Simulation summary

When the NbOI₂ monolayer (NbOI₂ structure type) (strain: +1% biaxial, structure: nonpolar, lattice: as in the polar phase) is calculated with DFT-PBEsol (remark: not checked against measurements), the E − E_polar is 17.44 meV per 8-atom cell. We ran DFT-r2SCAN on an NbOI2-type monolayer of NbOF2 (in a form with the cell's two metals shifted opposite ways, on its own relaxed lattice) (remark: not checked against measurements) and found that its E − E_polar is -20.09 meV per 8-atom cell. We ran DFT (LDA) on an NbOI₂-type monolayer of TaOClI (Cl above, I below) (without the polar distortion, lattice held at that of the polar form) (remark: not checked against measurements; it has no polar well) and found that its E − E_polar is 0.0 meV per 8-atom cell. We ran DFT-r2SCAN on ML ZrOI₂ (structure type: NbOI₂) (with the ferroelectric distortion removed, cell fully relaxed) (remark: not checked against measurements; it has no polar well) and found that its E − E_polar is 0.0 meV per 8-atom cell. When ML NbOBr₂ (structure type: NbOI₂) (strain: -1% biaxial, structure: nonpolar, lattice: as in the polar phase) is calculated with DFT-r2SCAN (remark: not checked against measurements), the E − E_polar is 13.04 meV per 8-atom cell.